First-principles data

formula, functional, remark, dissociation energy (T = 0 K) [eV]
gas-phase dissociation SnEt3⁺ → SnEt2 + C2H5⁺, ωB97M-V//ωB97X-D3(BJ), not checked against measurements, 3.41